Computed values

Q: What does harmonic transition-state theory on optB88-vdW//rev-vdW-DF2 give for the reaction Mo((CH3)3CN)2(N(CH3)2)2* → Mo(CH3C(CH2)(CH3)N)((CH3)3CN)(N(CH3)2)2* + H* on Si-terminated tetragonal MoSi2(112) (remark: the same calculation in rev-vdW-DF2 missed its lab check on barriers)?
A: The log10 of the forward rate constant in s⁻¹ (200 °C) is -7.6, the log10 of the forward rate constant in s⁻¹ (300 °C) is -4.1, the log10 of the forward rate constant in s⁻¹ (400 °C) is -1.6, the log10 of the backward rate constant in s⁻¹ (300 °C, per site at unit coverages) is -7.6 and the log10 of the reaction probability per collision from the gas (300 °C) is -0.1.

Task: estimate the ωB97M-V//PBE0-D3(BJ) result for the gas-phase reaction Cu(nacnac)(PEt3) → Cu(nacnac) + PEt3 (nacnac: N,N'-dimethyl-2,4-pentanediiminato) (remark: this method missed its lab check).
Answer: bond dissociation enthalpy at 298 K 144.6 kJ/mol, Gibbs energy of reaction at 298 K and 1 bar 92 kJ/mol, Gibbs energy of reaction at 500 K and 1 bar 54 kJ/mol and Gibbs energy of reaction at 700 K and 1 bar 16 kJ/mol

Task: estimate the HSE06 ΔSCF on r2SCAN+rVV10 geometries result for a surface O atom (bonded to H and 3 Al; donating an H bond to O; 0.1 Å below the adsorbate-free surface's top heavy atom) beside reacted acetylacetone (enol) (split into C5H7O2 (on Al) and H (on O)) on clean (0001)-oriented α-Al2O3 surface (surface coverage 0.73 nm⁻²) (remark: other products may be lower).
Answer: core-level O 1s binding energy (from the vacuum level of the adsorbate-free surface, calibrated to one measured line) 537.88 eV and core-level O 1s binding-energy shift (relative to the substrate's own line) 2.64 eV

Task: estimate the TASK result for Ti replacing Ga near the interface of an amorphous HfO2 layer on amorphous InGa3Zn2O8 (3.0 Å deep in a-InGa3Zn2O8, measured from interface 1) (remark: one site in one model; shallow levels aren't counted).
Answer: stable charge across the gap of amorphous InGa3Zn2O8 1 e

Q: What does LAK on r2SCAN geometries give for an O atom (bonded to 3 Ga; 2.87 Å from the defect) at an O vacancy (charge 0; the missing O was bonded to 3 Ga; nearest metals Ga at 1.5 Å, Ga at 1.7 Å, Ga at 2.2 Å, Ga at 3.3 Å and Ga at 3.5 Å) in amorphous Ga2O3 (remark: such values missed their lab check; a learned potential made the glass)?
A: The quadrupole coupling C_Q of ¹⁷O is 4.71 MHz.

Q: What does GGA-PBEsol give for polar orthorhombic (Pca21) Hf0.5Zr0.5O2 with Gd on 6.25% of the cation sites and compensating vacancies on 1.56% of the O sites (coherent with the (001) plane of the polar phase at 0% biaxial strain, in its own most stable orientation, one SQS supercell (Hf15Zr15Gd2O63)) (remark: not checked against measurements)?
A: The shortest edge of the pseudocubic cell is 5.053 Å, the middle edge of the pseudocubic cell is 5.088 Å and the longest edge of the pseudocubic cell is 5.259 Å.

Task: estimate the r2SCAN+rVV10 result for w-AlN:Sc with Sc at 45.8% of cation sites (cell and ions relaxed to zero stress, single Al26Sc22N48 SQS cell).
Answer: effective coordination number of Al 4.0, mean bond length of Al 1.914 Å, effective coordination number of Sc 4.0, mean bond length of Sc 2.082 Å, effective coordination number of N 3.8 and mean bond length of N 1.973 Å

Task: estimate the r2SCAN-D4//PBE0-D3(BJ) result for the gas-phase reaction SiH3(OiPr) → SiH2 + iPrOH (remark: not checked against measurements; the saddle lies below the separated products).
Answer: activation enthalpy at 298 K (one step) 297.3 kJ/mol

Task: estimate the transition-state theory with Eckart tunneling on r2SCAN-D4//ωB97X-D3(BJ) result for the exchange reaction ScCl3(g) + SiH2Cl2(g) → ScHCl2(g) + SiHCl3(g) (remark: not checked against measurements; in ωB97M-V at 300 °C it's limited by the products' separation, so only an upper bound).
Answer: log10 of the rate constant in cm³ molecule⁻¹ s⁻¹ (100 °C, high-pressure limit) -27.8, log10 of the rate constant in cm³ molecule⁻¹ s⁻¹ (200 °C, high-pressure limit) -23.7, log10 of the rate constant in cm³ molecule⁻¹ s⁻¹ (300 °C, high-pressure limit) -21.1 and log10 of the rate constant in cm³ molecule⁻¹ s⁻¹ (400 °C, high-pressure limit) -19.2

Q: What does PBE0-D3(BJ)//ωB97X-D3(BJ) give for gaseous RhCp(PH3) (name: (cyclopentadienyl)(phosphine)rhodium) (remark: not checked against measurements; a ground state's spin is unsure)?
A: The vertical ionization energy is 6.40 eV, the adiabatic ionization energy is 6.11 eV, the vertical electron affinity is 0.54 eV and the adiabatic electron affinity is 0.88 eV.

Task: estimate the GGA-PBEsol result for the band of the C-C stretch of CH3 bonded to C (mixed with the wag of CH2 bonded to C and Si; one mode per cell) at the reacting site after the step O-H* + Si(nPr)(OMe)3 → O-Si(nPr)(OMe)2* + MeOH on amorphous SiO2 surface with 4.1 OH groups per nm² (1.5 nm² supercell) (remark: not checked against measurements; one small patch, and a learned potential made the glass; the product may have lower forms; rough, from few k-points).
Answer: infrared intensity (per cell, summed over both in-plane directions) 6.6 km/mol

Q: What does ωB97X-D3(BJ) give for gaseous GaOF (name: fluorooxogallium)?
A: The Hirshfeld charge on the Ga atom is 0.75 e, the Hirshfeld charge on the O atom is -0.49 e and the Hirshfeld charge on the F atom is -0.26 e.

Task: estimate the rev-vdW-DF2 result for SiH4 adsorbate on CoSi2(111), Si-terminated (remark: an adsorbed state has a lower form, perhaps behind a barrier).
Answer: Si-H bond length within the adsorbate 1.49 Å

Q: What does scalar-relativistic PBE0 give for a single gas-phase pair of neutral Mg and Cl atoms (lowest-energy state found, classical scattering from the repulsive branch, as a function of c.m. collision energy) (remark: not checked against measurements)?
A: The momentum-transfer cross section (at 100 eV) is 2.86 Å², the momentum-transfer cross section (at 300 eV) is 1.49 Å², the momentum-transfer cross section (at 1000 eV) is 0.686 Å² and the momentum-transfer cross section (at 3000 eV) is 0.275 Å².

Q: What does rev-vdW-DF2//r2SCAN+rVV10 give for the reaction N-H* + Ti(NMe2)4 → N-Ti(NMe2)3* + HNMe2 (Ti(NMe2)4 = tetrakis(dimethylamido)titanium) at a full inhibitor layer of acetylacetone (enol) (bound by Hacac + NH2* → C5H7O2* + NH3; 3.4 per nm²), less one molecule per cell, on a-Si3N4 with 4.3 NH2/nm² and 4.3 NH/nm² (1.16 nm² surface unit cell) (remark: not checked against measurements; a higher saddle may lie on the way; from a constrained structure, not a true saddle; its edge-sharing tetrahedra may be unusually reactive; one patch of a glass that a learned potential made; the slab has a lower form)?
A: The transition-state energy (relative to the separated reactants) is 2.28 eV, the activation barrier (from the adsorbed state) is 2.78 eV and the shift of the transition-state energy by the inhibitor (inhibited less uninhibited surface, each at its best site) is 2.55 eV.

Task: estimate the PW6B95-D3(BJ)//ωB97X-D3(BJ) result for the gas-phase ligand exchange In(CH3)3 + Si2H6 → InH(CH3)2 + CH3SiH2SiH3 (remark: not checked against measurements).
Answer: activation enthalpy at 298 K (from separated reactants, singlet path) 110.4 kJ/mol